DFT results

Crystal  Symmetry  System  expt.  Theory  Remark  Result
tetragonal Ru4Ni2AlIn5  I4/mmm, tetragonal  -  -  r2SCAN  -  DOS within ~0.4 eV of EF 0.682 states/eV per atom
orthorhombic GdPd2In  Immm, orthorhombic  -  -  MVS  -  DOS within ~0.4 eV of EF 0.554 states/eV per atom; spin polarization near EF 1.83 %; maximum spin magnetic moment on a single atom 6.851 μ_B
magnetite (iron(II,III) oxide)  -  [001] axis strained uniaxially by -1.5%  unstrained Fe3O4 (Fd-3m): ordered moment = 3.82 μB (for Fe, A site, polarized neutron diffraction)  PBEsol  -  DOS within ~0.4 eV of EF 0.860 states/eV per atom; spin polarization near EF -93.52 %; maximum spin magnetic moment on a single atom 3.150 μ_B
La3P2Te  Immm  -  -  LDA  -  DOS within ~0.4 eV of EF 0.310 states/eV per atom
monoclinic CuAgHgSnSe2Te2  C2, monoclinic  -  -  LAK  -  DOS within ~0.4 eV of EF 0.133 states/eV per atom
La2Zr2BiPb  Imma  -  -  WC  -  DOS within ~0.4 eV of EF 1.141 states/eV per atom
monoclinic Au2Ag8InSb  C2/m, monoclinic  -  -  HSE03  doubtful  DOS within ~0.4 eV of EF 0.223 states/eV per atom; mixing energy relative to AuAg4In and AuAg4Sb in the Cmmm structure -0.641 meV per atom
tetragonal CaY2Cu2Au  I4mm, tetragonal  fixed CaY2Pt2Au cell  -  PBEsol  -  DOS within ~0.4 eV of EF 0.641 states/eV per atom
monoclinic Mg2Ni  C2/m, monoclinic  -  -  HSE06  -  DOS within ~0.4 eV of EF 0.386 states/eV per atom; highest Γ-point phonon frequency of the simulation cell 303.3 cm⁻¹
D022 tantalum trialuminide  -  -  -  r2SCAN-L  -  DOS within ~0.4 eV of EF 0.177 states/eV per atom
orthorhombic Sr2Bi2Se7  Imma, orthorhombic  -  -  rev-vdW-DF2  -  DOS within ~0.4 eV of EF 0.303 states/eV per atom
tetragonal SrMo2Ge2C  P4/mmm, tetragonal  -  -  PBEsol  -  DOS within ~0.4 eV of EF 0.489 states/eV per atom; highest Γ-point phonon frequency of the simulation cell 713.7 cm⁻¹
orthorhombic TaGa2Co  F222, orthorhombic  -  -  PBEsol  doubtful: it relaxed to a cell whose proportions differ from the given one's by over 8%  DOS within ~0.4 eV of EF 0.703 states/eV per atom; highest Γ-point phonon frequency of the simulation cell 266.8 cm⁻¹; mixing energy relative to TaCo3 and TaGa3 in the I4/mmm structure 94.72 meV per atom
tetragonal GeNb2GaSb2  P-4m2, tetragonal  -  -  PBEsol  -  DOS within ~0.4 eV of EF 0.366 states/eV per atom; highest Γ-point phonon frequency of the simulation cell 257.3 cm⁻¹
monoclinic Sc2Ge2Se7  C2/m, monoclinic  -  -  PBEsol  -  DOS within ~0.4 eV of EF 0.234 states/eV per atom; GH 17.97 GPa; Young's modulus E in the Hill approximation 47.16 GPa; Poisson's ratio (Voigt–Reuss–Hill average) 0.312; polycrystalline longitudinal sound velocity 3.819 km s⁻¹; aggregate shear-wave velocity VS 1.997 km s⁻¹
monoclinic Mg3Pd6Ag2Au  C2/m, monoclinic  -  -  PBEsol  -  DOS within ~0.4 eV of EF 0.423 states/eV per atom
Nb2VAl3  C2/m  -  -  r2SCAN  -  DOS within ~0.4 eV of EF 0.553 states/eV per atom; highest Γ-point phonon frequency of the simulation cell 334.8 cm⁻¹
Ba2Sr2ZnAu  P-4m2  -  -  vdW-DF3-opt1  -  DOS within ~0.4 eV of EF 1.146 states/eV per atom; mixing energy relative to Sr4ZnAu and Ba4ZnAu in the P4/mmm structure 2.024 meV per atom
PdCuSn4  P4/mmm  -  -  PBEsol  -  DOS within ~0.4 eV of EF 0.407 states/eV per atom; highest Γ-point phonon frequency of the simulation cell 163.1 cm⁻¹
orthorhombic V3MoW  Cmcm, orthorhombic  -  -  r2SCAN+SOC  -  DOS within ~0.4 eV of EF 1.036 states/eV per atom; mixing energy relative to V3W2 and V3Mo2 in the I4/mmm structure 3.848 meV per atom
Sc3RuAg2  P4/mmm  -  -  MS-B86bl  -  DOS within ~0.4 eV of EF 0.652 states/eV per atom
orthorhombic TaNiCo2Cu2  Imm2, orthorhombic  -  -  HSE06  doubtful: the cell isn't fully relaxed  DOS within ~0.4 eV of EF 0.313 states/eV per atom; spin polarization near EF 17.28 %; maximum spin magnetic moment on a single atom 1.859 μ_B; mixing energy relative to TaNiCu4 and TaNiCo4 in the F-43m structure 35.86 meV per atom
RbF2  I4/mmm  -  -  r2SCAN  doubtful: the average over energy may be far from the value at the Fermi level itself, and can even change the other way  DOS within ~0.4 eV of EF 0.868 states/eV per atom
orthorhombic ZrNb2  Fmmm, orthorhombic  -  -  r2SCAN  -  DOS within ~0.4 eV of EF 1.316 states/eV per atom; highest Γ-point phonon frequency of the simulation cell 193.0 cm⁻¹
Li3HfZr2Se6  P-31m  -  -  rSCAN  -  DOS within ~0.4 eV of EF 0.396 states/eV per atom
ZrTaSi  I4/mmm  -  -  HSE06  -  DOS within ~0.4 eV of EF 0.392 states/eV per atom; highest Γ-point phonon frequency of the simulation cell 360.1 cm⁻¹
tetragonal Ca6AgAuIn4  I4/mmm, tetragonal  -  -  SOGGA  -  DOS within ~0.4 eV of EF 0.518 states/eV per atom
Pd10ZnHg  C2/m  -  -  r2SCAN+SOC  -  DOS within ~0.4 eV of EF 1.118 states/eV per atom
tetragonal LuScTi4Co6  I4/mmm, tetragonal  at 7.5 GPa  -  rVV10  -  DOS within ~0.4 eV of EF 0.884 states/eV per atom; spin polarization near EF 12.85 %; maximum spin magnetic moment on a single atom 0.772 μ_B
tetragonal Zr3TiAg2Cu2  I4mm, tetragonal  -  -  PBEsol  -  DOS within ~0.4 eV of EF 0.585 states/eV per atom; GH 50.86 GPa; Young's modulus E in the Hill approximation 134.6 GPa; highest Γ-point phonon frequency of the simulation cell 244.0 cm⁻¹; mixing energy relative to Ti2AgCu and Zr2AgCu in the P4mm structure 17.37 meV per atom; Poisson's ratio (Voigt–Reuss–Hill average) 0.323
monoclinic La6As2SbBi2P  C2/m, monoclinic  -  -  r2SCAN  -  DOS within ~0.4 eV of EF 0.147 states/eV per atom; highest Γ-point phonon frequency of the simulation cell 207.0 cm⁻¹; mixing energy relative to La6As2SbBi3 and La6As2SbP3 in the C2/m structure 11.30 meV per atom
tetragonal V4MoAl  P4/mmm, tetragonal  -  -  HSE06  -  DOS within ~0.4 eV of EF 0.616 states/eV per atom